Simulation summary

Crystal; Space group; System; Method; Result
GaIn4As5; #160; -; MACE-MPA-0 (machine-learned potential); enthalpy of formation -0.25 eV atom⁻¹
Sn2SSe; #25; [001] axis strained uniaxially by -0.75%; SevenNet-0 (machine-learned potential); "total energy per atom referenced to zero strain 0.079 meV/atom; σ (uniaxial, tension positive) -0.130 GPa"